Task: estimate the r²SCAN+rVV10 result for an O atom (in a molecule with no bond to the surface; bonded to C and Si; one of 3 alike) of intact adsorbed SiPh(OMe)3 on α-cristobalite SiO₂(101) surface with 2.4 OSi(CH3)3 and 2.4 OH groups per nm² (adsorption density 0.61 nm⁻²) (remark: one of several forms of this termination).
Answer: O-C bond distance 1.42 Å, O-Si bond distance 1.63 Å and vertical distance above the highest heavy atom of the adsorbate-free surface 0.9 Å